First-principles data

* CoNiBe2 [Fm-3m, no. 225]: r2SCAN net magnetic moment μ 0.00 μB/atom